Crystal, Symmetry, System, Theory, Remark, Result
amorphous oxide with a metal composition of In:Ga:Zn = 1:3:6, -, "In atom (bonded to 6 O at 2.08 to 2.35 Å), defect-free, melt-quenched sample 1", r2SCAN with semicore states, "such values missed their lab check, which had only other elements; a learned potential made the glass", QCC C_Q for In-115 -129 MHz
the reaction CH2CCHC(CH2)OH* → CH2CCHC(CH2)O* + H* on Sc/Si-terminated ScSi(010) (axes c < a < b), -, -, harmonic transition-state theory on r2SCAN+rVV10//rev-vdW-DF2, the same calculation in rev-vdW-DF2 missed its lab check on barriers, "log10 k_fwd (s⁻¹) at 200 °C 9.5; log10 k_fwd (s⁻¹) at 300 °C 10.1; log10 k_fwd (s⁻¹) at 400 °C 10.5; log10(k_rev/s⁻¹) at 300 °C, per site at unit coverages -1.1; log10 of the reactive sticking probability at 300 °C 0.0"
Al-terminated θ-CuAl₂(110)/B/Al₂-terminated θ-CuAl₂(110) junction with 8.2 B atoms/nm², -, "stack order bottom → top, close-packed rows ∥", LAK + Landauer transport, the same calculation in r2SCAN missed its lab check on sharp joins of pure metals; an idealized interface; may not be converged; a lower structure may exist, resistance–area product (RA) 0.724 fΩ m²; average electron reflection coefficient 38.9 %; G/A (Landauer) 0.5376 ×10¹⁵ S/m²
gas-phase electron-impact dissociative ionization Ge(GeH₃)Cl₃ + e⁻ → Cl⁺ + Ge(GeH₃)Cl₂ + 2e⁻, -, -, PBE0-D3(BJ)//ωB97X-D3(BJ), not checked against measurements, 0 K thermochemical threshold energy 16.77 eV
cubic Cu, #225, "vacancy-mediated migration of Co, Cu-site substitutional–vacancy pair, vacancy also on the Cu site", PBEsol on r2SCAN geometries, the same calculation in r2SCAN missed its lab check on differences between solutes, activation energy of diffusion with equilibrium vacancies 2.26 eV; Q at fixed vacancy concentration 1.01 eV
wurtzite AlN co-doped with Zn (16.7% of cation sites) and Hf (16.7% of cation sites), -, "σ = 0, Al₃₂Zn₈Hf₈N₄₈ SQS (one configuration), homogeneous P reversal, wurtzite → h-BN-like → inverted wurtzite", DFT-PBEsol, not checked against measurements, switching barrier E_b 132.0 meV per formula unit; total energy change on polarization reversal with the dopant configuration frozen -8.0 meV per formula unit; P_s along c (ΔP/2) 119.7 μC cm⁻²
amorphous Ga-Zn oxide (Ga:Zn = 2:1), -, "Zn atom (bonded to 4 O at 1.88 to 2.20 Å), defect-free, quenched sample 2", DFT (r2SCAN), such values missed their lab check; a learned potential made the glass, nuclear quadrupole coupling constant C_Q of ⁶⁷Zn 25.4 MHz; asymmetry η_Q of the quadrupole coupling tensor 0.20
cubic Pt, #225, "S atom adsorption on the (111) surface, unreconstructed stepped (332) surface with 12.8 Å wide terraces separated by close-packed, {111}-microfaceted B steps, one S every 8.3 Å along the step direction", DFT-PBEsol, not checked against measurements, "step binding energy (most stable step site vs. most stable terrace site, positive if the step is favored) 0.18 eV; shift in step-edge energy per unit length for terrace-to-step transfer of sulfur -22 meV/Å; base-10 logarithm of the occupation of the most favourable step site relative to the most favourable terrace site (dilute Boltzmann approximation, 25 °C) 3.0; base-10 logarithm of the occupation of the most favourable step site relative to the most favourable terrace site (dilute Boltzmann approximation, 200 °C) 1.9; base-10 logarithm of the occupation of the most favourable step site relative to the most favourable terrace site (dilute Boltzmann approximation, 400 °C) 1.3"
"α-Al₂O₃ (0001), clean surface", -, "etch step *Al + *OH + HCl(g) → *Al-Cl + H2O(g) (HCl turning OH into H2O; once the site has reacted with 1 HCl), 1.37 nm^2 surface supercell", RPBE//r2SCAN+rVV10, not checked against measurements, "initial-state adsorption energy E_ads (negative values indicate binding) -0.44 eV; energy change of reaction, separated reactants to products after desorption -0.17 eV; reaction energy before product desorption, relative to the separated reactants -0.81 eV; product desorption energy 0.64 eV"
amorphous SiO₂ surface with 4.1 OH groups per nm², -, "band of the symmetric C-H stretch of CH3 bonded to N (4 modes per cell) at the reacting site before the step O-H* + O-Hf(C5H5)(NMe2)2* → (O)2Hf(C5H5)(NMe2)* + HNMe2 (earlier: HfCp(NMe2)3 binds at O-H and loses NMe2 as HNMe2), supercell cross-section 1.5 nm²", r2SCAN+rVV10, "such values missed their lab check in r2SCAN+rVV10; one small patch, and a learned potential made the glass", intensity-weighted band centre (harmonic) 2949 cm^-1; anharmonic wavenumber ν̃_anh (Morse approximation) 2811 cm^-1; harmonic frequency with H replaced by D 2119 cm^-1
the gas-phase dissociation SiHBr → SiBr + H, -, -, ωB97M-V//ωB97X-D3(BJ), not checked against measurements, bond dissociation energy (BDE) at 0 K 3.12 eV
CH₃CH(CH₃)CH(CH₃)CH₃ on Ru(10-11), -, -, RPBE//rev-vdW-DF2, the same calculation in rev-vdW-DF2 missed its lab check, E_ad (negative = bound) 0.33 eV; ΔE_f [CH₄(g)/H₂(g) reference] 4.40 eV
C, Fd-3m, interstitial Mg, DFT (r2SCAN), -, Bader charge on Mg for defect charge state q = +2 1.64 e; Bader charge on Mg for defect charge state q = +1 1.64 e; Bader charge on Mg for defect charge state q = 0 1.64 e
"freestanding Hf₀.₅Zr₀.₅O₂ membrane with (110) faces and 8 cation layers, derived from the polar oIII polymorph (Pca2_1)", -, "P_s along c, interleaved Hf and Zr atomic layers, double-sided H₂O adsorption, 5 per side per 37 Å² cell", r2SCAN+rVV10, not checked against measurements, "effective CN in cation plane 1, numbered from the surface inward and averaged over both faces 6.8; effective CN in cation plane 2, numbered from the surface inward and averaged over both faces 6.5; effective CN in cation plane 3, numbered from the surface inward and averaged over both faces 6.8; effective CN in cation plane 4, numbered from the surface inward and averaged over both faces 6.7"
wurtzite ZnO, -, "Si replacing Zn adjacent to a Zn monovacancy, charge 0, atom: Si with 4 O at 1.62 to 1.68 Å, part of the defect", PBEsol ΔSCF on r2SCAN geometries, such values missed their lab check; the frozen core may make Si's shifts 10 to 20% too large, Si 2p binding energy minus that of silicon substituting for zinc in charge state +2 -0.87 eV
the gas-phase dissociative electron attachment e⁻ + Zr(MeCp) → Zr + MeCp⁻, -, -, CCSD(T)//ωB97X-D3(BJ), not checked against measurements; a ground state's spin is unsure; an atom's spin-orbit lowering may be too small, 0 K thermochemical threshold energy 2.32 eV
TiO₂ in the rutile structure with Al on 1 of the Ti sites and H on 1 of the interstitial sites in 8 formula units, -, "(001) film, biaxial strain ε = -2%, minimum-energy configuration among those sampled, P1", r2SCAN+rVV10, not checked against measurements, elastic strain energy relative to the stress-free state 28.0 meV per formula unit; mean in-plane stress σ_∥ (tension positive) -7.6 GPa
CrB-type YGe, -, "structure optimized with r2SCAN, axes chosen so that b > a > c", LAK + Boltzmann transport with a constant relaxation time, the same calculation in r2SCAN missed its lab check on Hall coefficients for a constant mean free path; a component's sign depends on the scattering that is assumed; so anisotropic that a polycrystal's value can lie far from the mean, "weak-field ordinary Hall coefficient at 295 K with the magnetic field along the a axis 0.101 ×10⁻¹⁰ m³/C; ordinary Hall coefficient R_0 at 295 K in a weak field parallel to b (negative for electron-like carriers) 6.36 ×10⁻¹⁰ m³/C; low-field ordinary R_H (295 K, H ∥ c) 8.96 ×10⁻¹⁰ m³/C; low-field ordinary Hall constant at 295 K, averaged over field directions (positive if hole-like) 5.14 ×10⁻¹⁰ m³/C"
glassy InGaZnO₄, -, "O atom (bonded to 1 In, 1 Ga and 2 Zn; 3.44 Å from the defect) at an O vacancy (charge +2; the missing O was bonded to 2 In, 1 Ga and 1 Zn; nearest metals Zn at 2.5 Å, In at 2.5 Å, Ga at 2.7 Å, In at 2.8 Å and Zn at 3.1 Å)", HSE06 on r2SCAN geometries, "such values missed their lab check; a learned potential made the glass; the sign means little, as η is near 1", ¹⁷O quadrupole coupling C_Q (eQV_zz/h) 3.30 MHz
orthorhombic (Pca2_1) Hf₀.₅Zr₀.₅O₂(111) ferroelectric capacitor with Ru(0001) electrodes at zero bias, -, "6 cation planes thick, ordered alloy, at -2% biaxial strain, hcp Ru strained to fit the film, abrupt single-domain model, polarization counted from cubic fluorite, planes counted from the interface that the polarization points away from", r2SCAN+rVV10, not checked against measurements, out-of-plane polar cation–anion displacement in cation layer 1 0.18 Å; out-of-plane polar cation–anion displacement in cation layer 2 0.20 Å; out-of-plane polar cation–anion displacement in cation layer 3 0.20 Å; out-of-plane polar cation–anion displacement in cation layer 4 0.20 Å; out-of-plane polar cation–anion displacement in cation layer 5 0.20 Å; out-of-plane polar cation–anion displacement in cation layer 6 0.25 Å
gaseous InHI, -, name: hydridoiodoindium, ωB97X-D3(BJ), -, indium–hydrogen distance 1.758 Å; indium–iodine distance 2.650 Å; ∠H–In–I 117 °
gas-phase negative ion formation via e⁻ + (CF₃CO)₂O → CF₃C(O)OC(O)CF₂ + F⁻, -, parent molecule: trifluoroacetic anhydride, r2SCAN-D4//ωB97X-D3(BJ), not checked against measurements, 0 K thermochemical threshold energy 1.39 eV
diamond cubic Si, Fd-3m, "Sn on Si's site next to interstitial H, charge -1, C3v symmetry, local vibrational mode: the 2nd highest of 2, a bend or wag of H across its bond to Si, 2-fold degenerate", DFT (r2SCAN), -, harmonic frequency 775 cm^-1; harmonic frequency calculated in the 64-atom host supercell with one k-point 806 cm^-1; harmonic LVM frequency ω after D-for-H substitution at the defect 559 cm^-1
O substituting for one Ti atom at a depth of 4.2 Å in Al-terminated γ-TiAl(110), -, "(hkl) based on the 4-atom cell, O displaced from the site after relaxation", RPBE on rescaled rev-vdW-DF2 geometries, the same calculation in rev-vdW-DF2 missed its lab check on pure metals, "incorporation energy of O in place of Ti (vs. gaseous H₂O less H₂ for O, crystalline Ti for the removed atom) 0.60 eV"